formula; symmetry; method; result
Tl3MnNp2Te6; C2/m; r2SCAN+rVV10; DOS(EF) (with SOC) 0.37 per eV per atom
C11H10AgN3O3; P2/c; r2SCAN+rVV10; "average Bader charge of Ag 0.62 e; average Bader charge of C 0.17 e; average Bader charge of O -0.58 e; average Bader charge of N -0.58 e; average Bader charge of H 0.09 e"